DFT results

Task: estimate the PBE0-D3(BJ)/SMD//B3LYP-D4 result for F⁻-induced Si-N bond rupture with NH4⁺ present in the Si(CH3)3-NHSiH3 cluster model of SiCN in aqueous media (3 additional explicit water molecules, 1 M preassociated etchant, associative pathway) (remark: this method missed its lab check; the change with temperature is unreliable; ωB97M-V's Si-N barriers are far below those from measured etch rates).
Answer: log10 k (Eyring, per bond, k in s⁻¹, 80 °C, 1 M preassociated etchant) 0.2

Q: What does RPBE//r²SCAN+rVV10 give for the etch step (*N)2SiF2 + ClF3(g) → (*N)SiF3 + *N(ClF2) (ClF3 breaking the Si-N back bond; once the site has reacted with 1 HF) on amorphous Si3N4 surface with 4.3 F/nm² and 4.3 NH/nm² (at the silicon atom that originally has 1.58 and 1.58 Å Si-F bonds and 1.72 and 1.74 Å Si-N bonds, losing the 1.72 Å bond, 1.16 nm² per cell) (remark: r2SCAN+rVV10 missed its lab check on barriers; a lower path may exist; its edge-sharing tetrahedra may be unusually reactive; one patch of a glass that a learned potential made; one site of one small amorphous model; the surface is metastable, as it has a lower form)?
A: The forward barrier from the adsorbed state is 0.73 eV, the energy of the transition state with respect to the infinitely separated reactants is 0.79 eV, the reverse activation energy is 1.98 eV and the overall forward barrier (maximum energy rise between any two states in reaction order) is 0.79 eV.

Task: estimate the DD-r²SCAN result for diffusion of the Cl_O-Va_O complex in theta-Al2O3 (path: the lowest for long-range travel along one line, charge +1) (remark: not checked against measurements).
Answer: migration barrier 4.71 eV

Q: What does HSE06+D3(BJ)//r²SCAN+rVV10 give for a single Sn atom adsorbed on monolayer 1T-HfS2 (remark: the same calculation in r2SCAN+rVV10 missed its lab check on metal adatoms; the program warned about an electronic state; may depend on the cell and k-mesh)?
A: The E_ads (vs. isolated atom, negative = bound) is -1.929 eV.

Task: estimate the optB88-vdW//rev-vdW-DF2 result for the reaction Ti(Cp)* → Ti* + (Cp)* on Si/Ti-terminated Ti5Si3(0001) (remark: this method puts whole depositions too far uphill; the program warned about an electronic state).
Answer: ΔE_rxn (species adsorbed separately) 0.61 eV

Task: estimate the DD-PBE0 on HSE06 geometries result for Cr on Ti's site in rutile TiO2 [P42/mnm] (charge +1, spin 1/2, about C1 symmetry, nucleus: O with 1 Cr at 1.84 Å and 2 Ti at 2.01 to 2.06 Å, 1.84 Å from the atom with the most spin).
Answer: Fermi contact hyperfine coupling a_iso of ¹⁷O 3.16 MHz, A_dip(¹⁷O) (A∥ = A_iso + 2A_dip) -8.78 MHz, CQ(¹⁷O) -3.02 MHz and N↑ − N↓ in the atom's Voronoi cell 0.001 electrons

Task: estimate the ωB97M-V/SMD//B3LYP-D4 result for the aqueous cleavage of the Si-Si bond of SiH(SiH3)2-SiH3 (a cluster model of silicon) by HF (4 further explicit waters, etchant at 1 mol/L, associative path) (remark: this method missed its lab check).
Answer: gas-phase electronic component of the free-energy barrier at 25 °C 118.2 kJ mol⁻¹, continuum solvation contribution to ΔG‡ at 25 °C -45.6 kJ mol⁻¹, ΔZPVE term in ΔG‡ (25 °C) -4.7 kJ mol⁻¹, ΔH_therm contribution to ΔG‡(25 °C) 2.4 kJ mol⁻¹ and -TΔS term in the Gibbs free energy barrier at 25 °C 49.1 kJ mol⁻¹

Task: estimate the RPBE-D3(0) on r²SCAN+rVV10 geometries result for single F atom on free-standing 1L h-BN with a 5-7-7-5 Stone–Wales defect (at the permeation transition state, relaxed defect with two inequivalent sides, one labeled upper) (remark: bonds of the sheet break open; the atom heals the defect).
Answer: total spin magnetic moment 1 μ_B

Q: What does r²SCAN give for In on Hf's site in HfO2 [Pca21] (net spin 1 μB at charge -2 and 0 μB at charge -3) (remark: one charge is never the lowest (negative U); the same atoms are lower as another defect; one vibration describes it poorly; from an extrapolated curve; such barriers missed their lab check, and real ones can be far lower)?
A: The Marcus barrier for electron capture in charge state -2 is 0.16 eV and the Marcus hole-capture barrier, q = -3 is 1.76 eV.

Task: estimate the optB86b-vdW on r²SCAN geometries result for Co diffusion via vacancies in orthorhombic ZrSi2 [Cmcm] (Zr-site substitution with a V_Zr partner, c < a < b setting) (remark: not checked against measurements; activation energies built on it missed their lab check).
Answer: Em along [100] 3.58 eV, upper bound on the migration barrier within the (010) plane 3.71 eV, upper bound on the 3D migration barrier 5.15 eV and highest saddle-point energy for solute jumps, relative to the most stable solute–vacancy pair 2.52 eV

Task: estimate the HSE06 on r²SCAN geometries result for the nearest metal to an H on metal at an O vacancy holding one H (charge -1; with two electrons trapped on metals) in a-In–Ga–Zn–O with cation ratio In:Ga:Zn = 10:1:1 (remark: such values missed their lab check, which had only other elements; a learned potential made the glass; most sites may ionize in a larger cell; some sites aren't minima in HSE06; some sites include a lasting rearrangement of the glass; most sites are probably less stable than at charge +1).
Answer: mean magnitude of the ¹¹⁵In quadrupolar coupling constant C_Q over 17 sites where that atom is In 257 MHz, lowest absolute value of C_Q(¹¹⁵In) across 17 sites occupied by indium 73 MHz, ¹¹⁵In quadrupole coupling e²qQ/h (C_Q), largest magnitude among 17 sites occupied by In 461 MHz, 1σ width of the distribution of indium-115 quadrupolar coupling (C_Q) magnitudes over 17 In sites 109 MHz, magnitude of the ¹¹⁵In quadrupole coupling constant C_Q (e²qQ/h), mean of 11 sites bonded to 4 O and 1 H 264 MHz and magnitude of the ¹¹⁵In quadrupole coupling constant C_Q (e²qQ/h), mean of 6 sites bonded to 5 O and 1 H 245 MHz

Task: estimate the HSE06 on r²SCAN geometries result for a Ga atom (bonded to 4 O; 2.88 Å from the defect) at interstitial H (charge +1; as a hydroxyl; nearest metals Ga at 2.4 Å, In at 2.5 Å, In at 2.5 Å, Zn at 2.7 Å and Ga at 2.9 Å) in a-In–Ga–Zn–O with cation ratio In:Ga:Zn = 1:3:2 (remark: such values missed their lab check; a learned potential made the glass).
Answer: NQCC C_Q for Ga-71 -9.9 MHz

Q: What does RPBE//r²SCAN+rVV10 give for the etch step (*O)3SiF + HF(g) → (*O)2SiF2 + *OH (HF breaking the Si-O back bond) on α-quartz SiO2(10-10) with 7.6 vicinal silanols per nm² (1.31 nm² cell) (remark: not checked against measurements)?
A: The pre-reaction adsorption energy (negative = favorable) is -0.29 eV and the reaction energy from separated reactants to product is -0.09 eV.

Q: What does ωB97M-V//ωB97X-D3(BJ) give for the gas-phase dissociative ionization e⁻ + MoF5(NiPr2) → MoF5⁺ + NiPr2 + 2 e⁻ (remark: not checked against measurements)?
A: The 0 K thermochemical threshold energy is 12.03 eV.

Task: estimate the transition-state theory on r²SCAN+rVV10 result for the reaction Al-N + NH3 → Al-NH2 + H-N of one molecule with one Al-N bond in non-crystalline Al3O3N (for cleavage of one typical Al–N bond of length 1.92 Å, Al center bound to 2 O and 2 N, departing N bound to 4 Al, angles at N of 100°, 101° and 113° to the bond) (remark: not checked against measurements; a learned potential made the glass; other bonds change too; the search is unsure in glasses with a metal; includes the molecule's move from another atom, where it may react more easily; rough, as the saddle's unstable mode wasn't resolved; no tunnelling or back reaction).
Answer: log₁₀ k (k in s⁻¹, from the reactant complex, 400 °C) -0.3 and log₁₀ k (k in s⁻¹, from the reactant complex, 900 °C) 5.6

Task: estimate the ωB97M-V//ωB97X-D3(BJ) result for the gas-phase reaction SiClF(CH3)2 + HF → SiClF2CH3 + CH4.
Answer: reaction enthalpy ΔHr (298 K) -143.3 kJ mol⁻¹, Gibbs free energy of the products relative to the reactants at 100 °C and 1 bar -141.3 kJ mol⁻¹, Gibbs free energy of the products relative to the reactants at 200 °C and 1 bar -140.4 kJ mol⁻¹, Gibbs free energy of the products relative to the reactants at 300 °C and 1 bar -139.3 kJ mol⁻¹ and Gibbs free energy of the products relative to the reactants at 400 °C and 1 bar -138.1 kJ mol⁻¹

Task: estimate the r²SCAN+rVV10//rev-vdW-DF2 result for Si-precovered Mo(321) (5.4 Si per nm²) with adsorbed SiH3SiH2 (slab cell with a surface area of 1.11 nm²) (remark: the same calculation in rev-vdW-DF2 missed its lab check on clean surfaces; a bond is so stretched that an adsorbate may be little more than its pieces; an adsorbate has partly split; an adsorbed state may be short-lived; the clean surface was searched harder than the layer).
Answer: change in E_ads with respect to the pristine surface (positive = less strongly bound) 0.66 eV

Task: estimate the ωB97M-V//r²SCAN+rVV10 result for the reaction O-H* + ZnCl2 → O-ZnCl* + HCl (first ligand exchange) on hydroxylated β-Ga2O3(010), with 5.8 terminal OH and 5.8 bridging OH per nm² (1.37 nm² cell) (remark: r2SCAN+rVV10 missed its lab check on barriers; a higher saddle may lie on the way; a lower path may exist; the saddle covers only a later part of the step).
Answer: Ea (relative to the adsorbed state) 1.32 eV

Task: estimate the BEEF-vdW on rev-vdW-DF2 geometries result for an ordered monolayer of the carboxylic acid C13H23F3O2 (R-COOH → RCOO* + H*, R = 12,12,12-trifluorododecyl, H* on a surface anion) on bare rutile SnO2(110) (4.66 molecules per nm², 2 per cell) (remark: this kind of calculation missed its lab check; sensitive to the slab's thickness; such changes were mostly too negative; not every molecule is bonded to the surface; protons moved, so the layer isn't quite the equation's product).
Answer: WF shift vs. uncoated substrate (flat-band vacuum-level step) -0.27 eV

Q: What does HSE06 on r²SCAN+rVV10 geometries give for Li-Sc codoped zincblende ZnO with 16.7% and 16.7% of the cations replaced, respectively (fully relaxed, single Zn32Li8Sc8O48 SQS) (remark: not checked against measurements)?
A: The VBM relative to wurtzite, aligned at the anions is -0.26 eV and the conduction-band offset relative to the wurtzite phase, aligned at the anions is -0.06 eV.

Q: What does RPBE//r²SCAN+rVV10 give for the etch step CF4(g) → CF2 (on 1 N) + 2 F (each on 1 Al), with the surface's Al-N formed, and Al-N parted (CF4 breaking its C-F bond) on bare AlN(10-10) (0.93 nm² cell) (remark: not checked against measurements; crowded by its periodic images)?
A: The pre-reaction adsorption energy (negative = favorable) is 0.17 eV and the reaction energy from separated reactants to product is -4.51 eV.

Q: What does optB88-vdW//rev-vdW-DF2 give for Al(CH3CH(CH2)CH3)2 adsorbed on Al/Cu-terminated θ-CuAl2(101) (remark: the same calculation in rev-vdW-DF2 missed its lab check)?
A: The formation energy with Al(s), CH4(g) and H2(g) as reference states is 3.76 eV.

Q: What does HSE06 on r²SCAN+rVV10 geometries give for Sr-doped antipolar orthorhombic Pbca ZrO2 with 6.25% Sr on the cation sites and 3.12% charge-compensating O vacancies on the O sites (polar-phase (001) in-plane lattice, ε∥ = -2%, this phase in its lowest-energy epitaxial orientation, single quasirandom Zr30Sr2O62 supercell) (remark: not checked against measurements)?
A: The energy of the highest filled state with respect to the polar Pca2_1 film's, with the anions as the alignment reference is -0.13 eV and the conduction-band offset relative to the polar Pca21 film (anion-aligned) is 0.09 eV.

Task: estimate the RPBE on r²SCAN geometries result for an extra In atom in amorphous Ta50N32O18 (relaxed from the largest voids, mean over sites) (remark: not checked against measurements; a learned potential made the glass).
Answer: insertion energy relative to bulk In 2.24 eV

Q: What does r²SCAN give for a Mn interstitial defect (Mn_i) in cubic TiSrO3 [Pm-3m]?
A: The nearest-neighbour Mn–O distance, charge state +4 is 1.80 Å.

Q: What does r²SCAN with semicore states give for an O atom (bonded to 1 In and 3 Zn at 1.95 to 2.51 Å) in amorphous In-Zn mixed oxide with a molar In-to-Zn ratio of 1:2 (pristine, quenched model 6) (remark: such values missed their lab check; a learned potential made the glass)?
A: The ¹⁷O C_Q is 4.69 MHz.

Task: estimate the B2GP-PLYP-D3(BJ)//ωB97X-D3(BJ) result for gaseous Rh(NO) (name: nitrosylrhodium) (remark: not checked against measurements; spin-contaminated; this method's vertical and adiabatic electronic energies are in an impossible order, so at least one is poor).
Answer: EA (adiabatic) 0.42 eV

Task: estimate the r²SCAN result for an additional O atom in a-TiB2 (single supercell, most stable site, Ti neighbour distances 1.96, 1.98, 1.99, 2.11, 2.11 Å, ZPE-uncorrected) (remark: not checked against measurements; the glass itself settled at a site, which makes this unsure; a most stable site has a host atom moved to another place, and a lower one may have been missed; a learned potential made the glass).
Answer: incorporation energy per atom at the most stable site (triplet O2 gas reference) -4.23 eV

Q: What does r²SCAN+rVV10 give for the band of the bend of CH bonded to two C and Ru (the 6th highest in wavenumber of 7 such; 3 modes per cell) at the reacting site after the step C5H5* → C5H4* + H* (earlier: Cp is adsorbed alone) on uncovered (0001) face of ruthenium (1.0 nm² per periodic cell) (remark: such values missed their lab check in r2SCAN+rVV10; the product may have lower forms)?
A: The ω_harm (lowest mode of the band) is 749 cm⁻¹ and the ω_harm (highest mode of the band) is 793 cm⁻¹.

Q: What does HSE06 ΔSCF on r²SCAN geometries give for an O atom (neighbours In at 2.03 Å (which has 5 O), In at 2.06 Å (5 O), In at 2.12 Å (5 O)) in amorphous In-Zn mixed oxide with a molar In-to-Zn ratio of 5:1 (pristine, quenched model 5) (remark: not checked against measurements; a learned potential made the glass)?
A: The ΔEB(O 1s) with respect to the pristine-film O average is -0.03 eV.

Q: What does ωB97M-V//ωB97X-D3(BJ) give for an intermediate of the gas-phase silylation Ir(EtCp)(CO)2 + SiH4 → Ir(SiH3)(CO)2 + EtCpH (singlet, whose only reacting bonds are the old Ir-C and the new Ir-Si; EtCpH: 1-ethylcyclopentadiene) (remark: not checked against measurements)?
A: The ΔH(298 K) relative to separated reactants is 15.9 kJ mol⁻¹.

Q: What does PBE0-D3(BJ) on r²SCAN+rVV10 geometries give for the reaction Zn-O + HF → Zn-F + H-O of one molecule with one Zn-O bond in non-crystalline ZnSnO3 (one representative 1.93 Å bond forming angles of 110°, 119° and 126° at O, with 4 O ligands on the attacked Zn and 3 Zn and 1 Sn on the leaving O) (remark: the same calculation in r2SCAN+rVV10 missed its lab check on reaction energies; a learned potential made the glass; other bonds change too; the search is unsure in glasses with a metal; the molecule falls apart with no barrier; the attacked bond doesn't fully break)?
A: The overall reaction energy from the free gas molecule and guest-free glass to the product (negative if downhill) is -0.42 eV.